Crystal; Symmetry; Case; Functional; Remark; Result
fluorinated monoclinic HfO2(-111) surface (18.3 F/nm²); -; "C atom (bonded to 3 H and Si; one of 3 alike) of intact adsorbed SiMe3Cl, coverage 0.76 per nm²"; r2SCAN ΔSCF on r2SCAN+rVV10 geometries; "not checked against measurements; the surface is metastable, as it has a lower form; a bond of the surface opens"; "C 1s core-electron binding energy shift (ΔCEBE) from the C site with 3 H and one Si as bonded neighbours in an isolated SiMe3Cl molecule 0.82 eV; initial-state part of the C 1s shift (relative to C bonded to 3 H and Si in gaseous SiMe3Cl) 1.69 eV; final-state (screening) part of the C 1s shift (relative to C bonded to 3 H and Si in gaseous SiMe3Cl) -0.87 eV"
diamond cubic Si; Fd-3m; Fe on Si's site, in its lowest form at each charge; r2SCAN; the spin is unsure; "V_rel (q = 0) 0.7 Å³; lowest (most negative or least positive) strain derivative of the formation energy among defect orientations, (001) biaxial tension, q = 0 -25 meV/%; biaxial strain coefficient of the defect formation energy ((001) plane, tensile positive), highest value over all orientations, charge state 0 33 meV/%; minimum ∂E_form/∂ε over orientations, uniaxial tension along [110] with lateral relaxation, charge state 0 -12 meV/%; maximum ∂E_form/∂ε over orientations, uniaxial tension along [110] with lateral relaxation, charge state 0 15 meV/%"
gas-phase reaction HfCl3(SMe) → HfCl3 + SMe; -; -; ωB97M-V//PBE0-D3(BJ); not checked against measurements; "enthalpy of bond dissociation at 298 K 367.6 kJ mol⁻¹; free energy change ΔG for the reaction at 298 K, 1 bar 321 kJ mol⁻¹; free energy change ΔG for the reaction at 500 K, 1 bar 287 kJ mol⁻¹; free energy change ΔG for the reaction at 700 K, 1 bar 254 kJ mol⁻¹"
InGaZnO4 (amorphous, low density, 5.24 g/cm³); -; "Ga atom (neighbours O at 1.82, 1.85, 1.86 and 1.91 Å; nearest metal Ga at 2.76 Å; 1.93 Å from the defect) at an O vacancy (charge +2; the missing O was bonded to 1 In and 2 Ga; nearest metals Ga at 1.9 Å, Ga at 2.2 Å, In at 2.7 Å, Ga at 3.2 Å and Zn at 3.5 Å)"; r2SCAN; "such values missed their lab check; a learned potential made the glass"; "⁷¹Ga NMR quadrupolar coupling parameter C_Q 28.8 MHz; asymmetry ηQ of the quadrupole coupling tensor 0.20"
two-atom system of uncharged Se and Ag in free space; -; lowest electronic state found, classical scattering by the repulsive part of the potential, by centre-of-mass energy; scalar-relativistic ωB97M-V; not checked against measurements; "momentum-transfer cross section at 100 eV 4.52 Å²; momentum-transfer cross section at 300 eV 2.94 Å²; momentum-transfer cross section at 1000 eV 1.64 Å²; momentum-transfer cross section at 3000 eV 0.857 Å²"
polar orthorhombic (Pca21) Hf0.5Zr0.5O2 with Tm on 18.8% of the cation sites and compensating vacancies on 4.69% of the O sites; -; stress-free, one quasi-random Hf13Zr13Tm6O61 cell, single domain, axis 1 the long one and 3 along the polarization as counted from fluorite; r2SCAN; "not checked against measurements; the polar phase is strongly distorted"; "piezoelectric tensor element e33 -0.37 C/m2; piezoelectric tensor element e31 -0.06 C/m2; piezoelectric tensor element e32 -0.66 C/m2; piezoelectric tensor element e15 0.19 C/m2; piezoelectric tensor element e24 0.76 C/m2"
aqueous cleavage of the Si-O bond of Si(OH)2-O in the ring Si(OH)2O(SiH2O)3 (a cluster model of SiO2) by OH⁻; -; 3 further explicit waters, etchant at 1 mol/L, associative path; ωB97M-V/SMD//B3LYP-D4; this method missed its lab check; "electronic energy of the pre-reaction complex with respect to the separated reactants -96.8 kJ mol⁻¹; ΔE_elec of TS1 (Si–O formation, H transfer) vs. separated reactants -38.9 kJ mol⁻¹; relative electronic energy of the adduct intermediate (separated reactants set to zero) -88.0 kJ mol⁻¹; electronic energy of the second saddle point (Si-O breaking) relative to the separated-reactant asymptote -57.6 kJ mol⁻¹; ΔEel(separated reactants → product complex) -90.2 kJ mol⁻¹"
amorphous In-Ga-Zn oxide (In:Ga:Zn = 1:3:2); -; "Zn atom (bonded to 4 O; to 5 O without the defect; 2.32 Å from the defect) at an O vacancy holding one H (charge -1; as H on metal; the missing O was bonded to 1 In, 1 Ga and 2 Zn; nearest metals Zn at 1.4 Å, Ga at 1.6 Å, Zn at 2.3 Å, In at 2.4 Å and Ga at 3.4 Å)"; r2SCAN; "not checked against measurements; a learned potential made the glass; it may ionize in a larger cell; metals trap two of the electrons, and in HSE06 such forms are almost never as stable as charge +1; without the cell's charged background, about 0.2 eV higher per unit of positive charge; with the core hole its sign may differ"; "Zn 1s binding energy shift in the initial-state approximation, relative to the Zn mean in the pristine film 0.39 eV; initial-state Zn 1s core-level binding energy shift relative to the same atom in the defect-free structure 0.47 eV"
1T-Nb2CS2; P-3m1; r2SCAN structure; PBEsol + Boltzmann transport with a constant mean free path; "the same calculation in r2SCAN missed its lab check; without dispersion, so weakly bound layers or chains may lie too far apart; so anisotropic that a polycrystal's value can lie far from the mean; numerically unsure, as it hardly conducts in one direction"; "ordinary Hall coefficient for B ∥ a and ωcτ ≪ 1 at 295 K (RH < 0 for electrons) -3.51 ×10⁻¹⁰ m³/C; ordinary part of the weak-field Hall coefficient at 295 K for H//c (RH < 0 if electron-like) -7.00 ×10⁻¹⁰ m³/C; 295 K ordinary Hall coeff. (low field, avg. over directions, − for electrons, + for holes) -4.67 ×10⁻¹⁰ m³/C"
amorphous gallium zinc oxide with an atomic Ga:Zn ratio of 1:1; -; "H atom (of a hydroxyl; nearest O at 0.970 and 2.48 Å; its O has Zn at 1.95 Å (which has 4 O), Zn at 1.95 Å (4 O), Zn at 2.35 Å (4 O)) at interstitial H (charge +1; as a hydroxyl; nearest metals Zn at 2.3 Å, Zn at 2.4 Å, Zn at 2.5 Å, Zn at 2.8 Å and Zn at 3.2 Å)"; HSE06 on r2SCAN geometries; "such values missed their lab check, which had only other elements; a learned potential made the glass"; "²H QCC (C_Q) 0.289 MHz; asymmetry ηQ of the quadrupole coupling tensor 0.04"
alpha-aluminum oxide; R-3c; aluminum-site carbon adjacent to aluminum-site carbon, charge +2, Ci symmetry, local vibrational mode: the highest of 6, shared by the defect's C and C; r2SCAN; its lab check passed, but had no case like this; "wave number within the harmonic approximation 1494 cm^-1; harmonic vibrational frequency with carbon-13 substituted for both of the defect's carbon-12 atoms 1452 cm^-1"
bare (110) face of tungsten; -; "H2 adsorbed on a full inhibitor layer of aniline (bound by aniline → C6H6N* + ½ H2; 2.0 per nm²), 1.48 nm² cell"; RPBE//r2SCAN+rVV10; "r2SCAN+rVV10 missed its lab check on layers' densities and losses; includes a rearrangement of the surface; the adsorbed molecule has a nearly broken bond"; molecular adsorption energy, E(surface + molecule) − E(surface) − E(molecule) 0.03 eV
Al in place of Hf paired with a vacancy of O at the 180° domain wall on (100) in polar orthorhombic (Pca21) HfO2; -; with the tetragonal pattern reversed and the polar layers in register, charge +1, defect at (0, 0, 0) and (-0.25, -0.25, -0.25) of the non-polar parent's cell, 3-fold O site, one defect per 51 Å² of wall; HSE06 on r2SCAN+rVV10 geometries; "not checked against measurements; the defect partly reverses its neighbours; uncorrected for its images' field, which can attract the wall; the defect changes its form as the wall passes"; unsigned energy difference of the defect between the two domains 0.036 eV
AlZr; Cmcm; 0.2 at.% excess Zr; r2SCAN + transition-state theory with r2SCAN vibrations; "this method missed its lab check on diffusion in compounds; a lower path may exist"; "local Arrhenius slope −kB ∂ln D/∂(1/T) at 300 °C for net-transport, non-tracer D of Al along c 2.12 eV; log₁₀ of the c-axis Al diffusivity for net mass transport (not the tracer diffusivity) in cm²/s at 100 °C -33.6; log₁₀ of the c-axis Al diffusivity for net mass transport (not the tracer diffusivity) in cm²/s at 300 °C -23.7; log₁₀ of the c-axis Al diffusivity for net mass transport (not the tracer diffusivity) in cm²/s at 400 °C -20.9; Arrhenius pre-exponential term for net Al transport diffusivity along [001], not tracer diffusivity 9e-06 cm²/s; ΔV* for Al diffusion ∥ c (net transport, not tracer) 0.51 atomic volumes"
GaPd2; Pnma; r2SCAN structure, axes b < a < c; r2SCAN; -; "G/A (ballistic) across (001) 0.639 ×10¹⁵ S/m²; G/A (ballistic) across (100) 0.429 ×10¹⁵ S/m²; G/A (ballistic) across (010) 0.609 ×10¹⁵ S/m²; G/A (ballistic) across (110) 0.557 ×10¹⁵ S/m²; G/A (ballistic) across (101) 0.513 ×10¹⁵ S/m²; G/A (ballistic) across (011) 0.645 ×10¹⁵ S/m²"
amorphous InGaZnO_x (In/Ga/Zn molar ratio 5/1/3); -; "In atom (neighbours O at 2.11, 2.14, 2.15, 2.21 and 2.48 Å; nearest metal Zn at 3.04 Å; 2.09 Å from the defect) at an O vacancy (charge +1; the missing O was bonded to 3 In and 1 Zn; nearest metals Zn at 1.8 Å, In at 2.1 Å, In at 2.2 Å, In at 2.8 Å and Zn at 3.0 Å)"; LAK on r2SCAN geometries; "a learned potential made the glass; it may ionize in a larger cell; this form is never the stable one in HSE06"; "integrated s spin density within the atom's PAW sphere 0.052 electrons; p-orbital spin population in the atom's PAW sphere 0.033 electrons; d contribution to the atomic spin moment inside the PAW sphere 0.008 electrons"
aluminum nitride; -; carbon in an interstitial position, net spin 1 μB at charge +1 and 2 μB at charge 0; r2SCAN; "the spin is unsure; such values missed their lab check"; "emission bandwidth at 0 K for electron capture by a center of charge +1 0.54 eV; emission bandwidth at 0 K for hole capture by a center of charge 0 0.62 eV"
Hf0.5Zr0.5O2 + 6.25 at.% Al (cation basis), orthorhombic Pbca, antipolar, with 1.56% of O sites empty to balance the dopant charge; -; clamped to the polar phase's (111) plane at +3% biaxial strain, in its own lowest orientation, one quasi-random Hf15Zr15Al2O63 cell; r2SCAN+rVV10; not checked against measurements; ΔE relative to the m-phase film 38.7 meV per formula unit
gaseous GaMe(NCO)⁻; -; singlet, anion of: (isocyanato)(methyl)gallium; ωB97X-D3(BJ); -; "zero point energy (ZPE) 1.268 eV; ω_min (harmonic) 51 cm^-1; maximum harmonic vibrational wavenumber 3087 cm^-1"
amorphous SiO2 with 4.1 OH per nm²; -; "etch step (*O)SiF3 + HCl(g) → *OH + SiClF3(g) (HCl breaking the last Si-O back bond; once the site has reacted with 2 HF), at a site where one Si atom starts bonded to F at 1.57, F at 1.57, F at 1.57, O at 1.59 Å, 1.45 nm² cell"; r2SCAN+rVV10; "one patch of a glass that a learned potential made; one site of one small amorphous model; the surface is metastable, as it has a lower form"; "ZPE(TS) − ZPE(adsorbed state) 0.01 eV; ZPE correction to ETS (referenced to separated reactants) 0.06 eV; ZPE contribution to the adsorption energy of the unreacted adsorbed state 0.05 eV; zero-point contribution to the reaction energy with reactants and products both at infinite separation 0.09 eV"
hydroxylated monoclinic ZrO2(-111), with 4.5 bridging OH per nm²; -; MoOCl4 adsorbed, 1.33 nm² cell; HSE06-D3(BJ)//r2SCAN+rVV10; "not checked against measurements; includes a rearrangement of the surface"; molecular adsorption energy, E(surface + molecule) − E(surface) − E(molecule) -2.78 eV
gaseous SnF⁻; -; triplet, anion of: tin monofluoride; PBE0-D3(BJ)//ωB97X-D3(BJ); the singlet is spin-contaminated, so the true gap is probably about twice this; singlet energy relative to the triplet (without ZPE) 0.22 eV
dissociation step cyclo[C(CH3)(SiCl2)CHCHCHCH]_ads → CpMe_ads + SiCl2_ads on the PtSi(011) slab terminated by Si (bulk cell axes b < a < c); -; -; harmonic transition-state theory on RPBE//rev-vdW-DF2; a much lower path may exist; "200 °C forward rate constant, log10(k/s⁻¹) 0.7; 300 °C forward rate constant, log10(k/s⁻¹) 3.1; 400 °C forward rate constant, log10(k/s⁻¹) 4.8; log10 of the reverse rate constant in s⁻¹ at 300 °C, per site at unit coverages 2.1"
amorphous Si3N4 with surface densities of 4.3 NH2 and 4.3 NH per nm²; -; "reaction [C5H7O2]* + RuCpEt(CO)2 → [C5H7O2]Ru(C5H5)Et(CO)* + CO (RuCpEt(CO)2 = dicarbonyl(cyclopentadienyl)(ethyl)ruthenium) at a full inhibitor layer of acetylacetone (enol) (bound by Hacac + NH2* → C5H7O2* + NH3; 3.4 per nm²), less one molecule per cell,, 1.16 nm² cell"; rev-vdW-DF2//r2SCAN+rVV10; "not checked against measurements; its edge-sharing tetrahedra may be unusually reactive; one patch of a glass that a learned potential made; the slab has a lower form"; reaction energy with the products still adsorbed, referenced to the separated reactants 0.96 eV
gaseous VF5; -; from the crystal with space group Pnma, 8 formula units per primitive cell; rev-vdW-DF2; -; total dipole moment 0.00 D
reaction Ru(CH2CHCHCH2)(PhEt)* → Ru(cyclo[C(CHCH3)CHCHCHCHCH])(CH2CHCHCH2)* + H* on Ru(0001) precovered with 3.8 NH per nm²; -; 1.59 nm² cell, PhEt: ethylbenzene; harmonic transition-state theory on RPBE//rev-vdW-DF2; may be too fast, as any rise to the separated fragments isn't counted; log10 of the unblocked reaction probability per gas-surface encounter at 300 °C (no blocking by the layer) -15.7
HZO; Pc; nitrogen in an interstitial position, polar orthorhombic phase, Hf and Zr in alternate (001) planes, charge +2, spin 1/2, about C1 symmetry, nucleus: Hf with 7 O at 2.07 to 2.30 Å, 3.09 Å from the atom with the most spin; HSE06; the isotropic part lacks core polarization; "isotropic component of the ¹⁷⁷Hf hyperfine tensor 24.2 MHz; b(¹⁷⁷Hf) in A∥ = a + 2b 3.23 MHz"
gaseous InF; -; name: indium monofluoride; binary-encounter-Bethe (BEB) theory on Hartree-Fock orbitals with an ωB97M-V threshold; not checked against measurements; "maximum of the total ionization cross section σ_ion(E) for electron collisions 4.89 Å²; electron energy at the ionization cross section maximum 94 eV"
outward diffusion of N at the Pt(111) surface; -; the most weakly bound atom of an adsorbed layer of 4.2 N atoms/nm² (2 per cell), with the others left on the surface, from its most stable site up to 2.15 Å deep to that on the surface; BEEF-vdW + harmonic transition-state theory on rescaled rev-vdW-DF2 geometries and vibrations; not checked against measurements; "decimal logarithm of the rate constant k in reciprocal seconds at 200 °C 10.6; decimal logarithm of the rate constant k in reciprocal seconds at 300 °C 11.0; decimal logarithm of the rate constant k in reciprocal seconds at 400 °C 11.3"
Nb2N; P-31m; Co migration by the vacancy mechanism, on Nb's site, paired with a vacancy of Nb; r2SCAN; -; "QTAIM (Bader) net atomic charge of Co at the saddle point 0.12 e; local magnetic moment on Co in the transition state 1.64 μB; saddle-point relaxation volume -7.1 Å³; shortest Co-N interatomic distance at the saddle point 2.08 angstrom; shortest Co-Nb interatomic distance at the saddle point 2.55 angstrom"
Ar–Ar pair (neutral atoms, isolated); -; lowest electronic state found, head-on collision, by centre-of-mass energy; scalar-relativistic PBE0; the same calculation in r2SCAN missed its lab check on noble gases' repulsion below 80 eV; "distance of closest approach r0 at E = 1 eV 2.429 angstrom; distance of closest approach r0 at E = 3 eV 2.114 angstrom; distance of closest approach r0 at E = 10 eV 1.742 angstrom; distance of closest approach r0 at E = 30 eV 1.363 angstrom; distance of closest approach r0 at E = 100 eV 0.986 angstrom; distance of closest approach r0 at E = 300 eV 0.717 angstrom"
reaction SiCl* + H* → HCl* + Si* on Si-terminated hexagonal MoSi2(10-11); -; -; RPBE//rev-vdW-DF2; not checked against measurements; reaction energy relative to isolated adsorbed species, without coadsorbate interactions 1.16 eV